At the GGA-PBEsol level, MgZnGe2P4 [I-4] shows a hole mass (harmonic mean over directions) of 0.228 m_e, a shear modulus (Hill average) of 38.67 GPa, a Young's modulus (Hill average) of 99.11 GPa, an elastic constant C11 of 111.9 GPa, an elastic constant C12 of 56.37 GPa and an elastic constant C13 of 59.24 GPa.
According to r²SCAN, TaIrZn2 [#216] (remark: doubtful: the gap is so narrow that the bands may be inverted) has a hole mass (harmonic mean over directions) of 0.511 m_e.
According to r2SCAN+D3(BJ), a sheet of In5GaSe3S3 [Cm] (2 layers) (remark: doubtful) has a hole mass (harmonic mean over directions) of 3.195 m_e.
According to r2SCAN+D3(BJ)-ATM, ScIn2AlN4 [R3m] (remark: doubtful) has a hole mass (harmonic mean over directions) of 0.622 m_e.
According to r2SCAN+D4+SOC, K2Na2HgAs2 [R-3m] has a hole mass (harmonic mean over directions) of 1.133 m_e.
At the GGA-PBEsol level, Mg8Ta3NbO18 [#143] (remark: doubtful) shows a hole mass (harmonic mean over directions) of 2.989 m_e.
At the TASK level, ZnAlGaSiAs4 [I-4] shows a hole mass (harmonic mean over directions) of 0.269 m_e.
At the r2SCAN+D3(BJ) level, Hf3SSe5 [#8] shows a hole mass (harmonic mean over directions) of 0.347 m_e.
According to optB88-vdW, a sheet of AlCl3 [R-3] (2 layers) (remark: doubtful) has a hole mass (harmonic mean over directions) of 1.931 m_e.
At the DFT-LDA level, a 2D sheet of HfTeSe4 [#10] (layer count 2) (remark: doubtful) shows a hole mass (harmonic mean over directions) of 0.393 m_e.
According to r²SCAN, Au4ZnCdSi2Se8 [#6] (remark: doubtful) has a hole mass (harmonic mean over directions) of 0.547 m_e.
At the mBEEF level, AgAuAl2O4 [#187] shows a hole mass (harmonic mean over directions) of 0.456 m_e.